DFT results

HSE06 hybrid DFT gives the Cu-Ag-Pd-Sn compound Cu2Ag3PdSn2 in Pm (remark: doubtful: it includes the strain energy of another functional's geometry) an enthalpy of mixing ΔH_mix from the Pmm2 end members Cu3Ag3Sn2 and Ag3Pd3Sn2 of -14.57 meV/atom.